{"compound": "(110) face of molybdenum with a half monolayer of atomic oxygen adsorbed in threefold hollow positions (2×1 periodicity)", "system": "reaction [C4H9S]* + Ru(tmm)(CO)3 → [C4H9S]Ru(tmm)(CO)2* + CO (Ru(tmm)(CO)3 = tricarbonyl(trimethylenemethane)ruthenium) at a full inhibitor layer of butanethiol (bound by BuSH → C4H9S* + ½ H2; 5.0 per nm²), less one molecule per cell,, lateral cell area: 1.82 nm²", "method": "r²SCAN+rVV10", "remark": "an unconfirmed saddle; the reference layer relaxed to a lower form", "Ru–S distance of the forming or breaking bond in the activated complex [Å]": 3.06, "Ru–C distance of the forming or breaking bond in the activated complex [Å]": 2.69}
{"compound": "hydroxylated hexagonal La2O3(0001), with 10.0 OH per nm²", "system": "reaction [C4H9S]* + Ru(tmm)(CO)3 → [C4H9S]Ru(tmm)(CO)2* + CO (Ru(tmm)(CO)3 = tricarbonyl(trimethylenemethane)ruthenium) at a full inhibitor layer of butanethiol (bound by BuSH + OH* → C4H9S* + H2O; 5.8 per nm²), less one molecule per cell,, 1.20 nm² cell", "method": "r²SCAN+rVV10", "remark": "a spectator ligand has slipped on or left its metal; an unconfirmed saddle; other bonds change too; the slab has a lower form; the surface has many forms, and lower ones may exist", "Ru–S distance of the forming or breaking bond in the activated complex [Å]": 2.51, "Ru–C distance of the forming or breaking bond in the activated complex [Å]": 2.73}